Computed values

Calculations on an atom of zinc dislodged from its site in a GaP lattice held at +1% strain with VASP (LDA) yield a displacement threshold of 6.58 eV, a barrier against return of 0.253 eV and a pair's relaxation volume of -2.62 Å³.

Calculations on an atom of thallium dislodged from its site in a GaAs lattice held at −0.95% strain with PBEsol Born-Oppenheimer dynamics yield a displacement threshold of 8.59 eV.

Calculations on the Sn recoil in SiC with VASP (LDA) yield a displacement threshold of 37.5 eV, a least electron energy that displaces of 1020 keV, a barrier against return of 0.0261 eV and a pair's relaxation volume of 16.6 Å³.

Calculations on an atom of cadmium dislodged from its site in an InP lattice held at −2.5% strain with PBEsol Born-Oppenheimer dynamics yield a displacement threshold of 7.00 eV.

Calculations on an atom of thallium dislodged from its site in a GaP lattice held at +1.5% strain with VASP (LDA) yield a displacement threshold of 13.1 eV, a least electron energy that displaces of 717 keV, an energy of the Frenkel pair of 6.28 eV and a pair's relaxation volume of 0.366 Å³.

With VASP (LDA), we obtain for an atom of indium dislodged from its site in an InP lattice held at −2.5% strain a displacement threshold of 11.1 eV, a barrier against return of 0.621 eV and a pair's relaxation volume of -15.3 Å³.

With VASP (LDA), we obtain for an atom of indium dislodged from its site in an InAs lattice held at −1.5% strain a displacement threshold of 8.96 eV, a barrier against return of 0.558 eV and a pair's relaxation volume of -16.9 Å³.

Calculations on an atom of indium dislodged from its site in an AlAs lattice held at +1.5% strain with VASP (LDA) yield a displacement threshold of 10.4 eV and a barrier against return of 0.340 eV.

Calculations on an atom of germanium dislodged from its site in a GaAs lattice held at −1.5% strain with VASP (LDA) yield a displacement threshold of 9.16 eV and a barrier against return of 0.885 eV.